Calculated properties

1. NiFe7 [R-3m]: DFT (PBEsol) net magnetic moment μ 2.14 Bohr magnetons per atom
2. Al2MoNaF6 [Fm-3m]: HISS lowest zone-center optical phonon frequency (negative if imaginary) -130.9 cm^-1
3. PbSrF6 [P312], in the SrSnF6 lattice: DFT (PBEsol) lowest zone-center optical phonon frequency (negative if imaginary) 50.22 cm^-1, ⟨ε_∞⟩ 2.295, n_∞ (orientational average) 1.515, double refraction (n_e − n_o) 0.024
4. CoFeMn2Ba2P4 [C222], under an applied pressure of 6 GPa: HSEsol+SOC density of states within about 0.2 eV of the Fermi energy 0.383 states/eV per atom